Computed values

- Ti-Ni-Cu compound TiNiCu (I4mm), (110) slab, 11.1 Å thick: EAM (force field) surface energy σ 1.6 J/m^2
- Ag-Pd-Sn compound Ag₂PdSn (Pmn2₁), (100) slab, 9.4 Å thick: PET-MAD-S 1.6 (machine-learned potential) surface energy σ 0.9 J/m^2
- Fe-Co compound FeCo₂ (P3̄m1), (0001) slab, 12.3 Å thick: MEAM (force field) surface energy σ 1.9 J/m^2
- C54 TiSi₂, (100) slab, 6.0 Å thick: PET-OMat-S (machine-learned potential) surface energy σ 2.0 J/m^2
- ordered In₀.₇₅Al₀.₂₅N (P3m1), (112̄0) slab, 3.4 Å thick: PBE (remark: doubtful: it includes the strain energy of another functional's geometry) surface energy σ 1.1 J/m^2
- fergusonite TaYO₄ (C2/c), (010) slab, 16.6 Å thick: MACE-MPA-0+D3(BJ) (machine-learned potential) surface energy σ 1.5 J/m^2
- CdZnS2 (R3m), (11-20) surface, 5.9 Å film: PET-OMAD-S (machine-learned potential) surface energy σ 0.4 J/m^2
- Ti-Ta compound TiTa (Cmmm), (010) slab, 4.6 Å thick: EAM (force field) surface energy σ 1.7 J/m^2
- Li-Ir-Ga compound LiIrGa₂ (Fm3̄m), (110) slab, 6.4 Å thick: LDA (remark: doubtful: it includes the strain energy of another functional's geometry) surface energy σ 1.4 J/m^2
- FePt2Ni (P4/mmm), (110) surface, 5.8 Å film: PBE surface energy σ 2.1 J/m^2
- Nb-W-Mo compound NbWMo₂ (Cmm2), (010) slab, 4.5 Å thick: r²SCAN surface energy σ 2.9 J/m^2
- zinc-blende MgO, (110) slab, 16.3 Å thick: MS2 (remark: doubtful: it includes the strain energy of another functional's geometry) surface energy σ 1.5 J/m^2; vs measured: MgO (phase not stated): surface energy 1.2 J/m² (single crystal, effective cleavage initiation energy, approximate mean, precracked and tested at 77 K, double-cantilever beam cleavage)
- AgSi₄ (silver silicide) (Fmmm), (100) slab, 7.4 Å thick: MACE-MPA-0 (machine-learned potential) surface energy σ 0.3 J/m^2
- WP₂ (tungsten phosphide) (Cmc2₁), (010) slab, 11.2 Å thick: PET-MAD-S 1.6 (machine-learned potential) surface energy σ 1.3 J/m^2
- Fe-Co-Pd-Ni compound Fe₃CoPdNi (Amm2), (010) slab, 5.6 Å thick: PBEsol (remark: doubtful: it includes the strain energy of another functional's geometry) surface energy σ 2.5 J/m^2
- MnP-type ZrTe (Pnma), (100) slab, 11.1 Å thick: optB88-vdW (remark: doubtful: it includes the strain energy of another functional's geometry) surface energy σ 1.4 J/m^2
- Fe-Co-Ni compound Fe₅CoNi₂ (Cmm2), (010) slab, 7.7 Å thick: PBEsol surface energy σ 2.7 J/m^2
- IrO₂ (iridium oxide) (P4₂/mnm), (100) slab, 6.8 Å thick: SevenNet-0 (machine-learned potential) surface energy σ 1.1 J/m^2
- hcp Cu (P63/mmc), (0001) surface, 8.2 Å film: EAM (force field) surface energy σ 1.5 J/m^2; vs measured: Cu (Fm-3m): mean surface energy 1.725 J/m² (crystal-vapour)
- epsilon-CoSi, (001) slab, 6.6 Å thick: PBEsol surface energy σ 2.2 J/m^2
- Ta-W-Ru compound Ta₂WRu (P4/mmm), (110) slab, 9.0 Å thick: r²SCAN+SOC (remark: doubtful: it includes the strain energy of another functional's geometry) surface energy σ 3.0 J/m^2
- SrSi2 (P-3m1), (11-20) surface, 5.9 Å film: PET-OMAD-S (machine-learned potential) surface energy σ 0.7 J/m^2
- Bi₂O₂Se (I4/mmm), (101) slab, 11.1 Å thick: PBE (remark: doubtful: it includes the strain energy of another functional's geometry) surface energy σ 0.5 J/m^2
- Zn₂Ti₃O₈ (zinc titanium oxide) (R3̄m), (0001) slab, 9.4 Å thick: RPBE (remark: doubtful: it includes the strain energy of another functional's geometry) surface energy σ 0.2 J/m^2
- L12 PdFe₃, (111) slab, 4.3 Å thick: r²SCAN (remark: doubtful: it includes the strain energy of another functional's geometry) surface energy σ 2.0 J/m^2
- CdSnP₂ (cadmium tin phosphide) (R3m), (112̄0) slab, 8.5 Å thick: PBE surface energy σ 0.5 J/m^2
- ordered CdS₀.₆Se₀.₄ (R3̄m), (112̄0) slab, 4.0 Å thick: PBE surface energy σ 0.3 J/m^2
- Ag-Ru compound AgRu (P6̄m2), (112̄0) slab, 8.1 Å thick: LDA (remark: doubtful: it includes the strain energy of another functional's geometry) surface energy σ 1.8 J/m^2
- O3-CoNaO₂, (112̄0) slab, 5.8 Å thick: PET-OMat-S (machine-learned potential) surface energy σ 1.1 J/m^2
- wurtzite AlP (P6₃mc), (101̄0) slab, 10.0 Å thick: PET-MAD-S 1.6 (machine-learned potential) surface energy σ 0.9 J/m^2
- Mg-Ni-Zn-Sn compound Mg₂NiZnSn₂ (R3m), (112̄0) slab, 4.4 Å thick: PBEsol surface energy σ 0.9 J/m^2
- Cd2MgSe3 (I-4m2), (100) surface, 4.3 Å film: PET-OMat-S+D3(BJ) (machine-learned potential) surface energy σ 0.4 J/m^2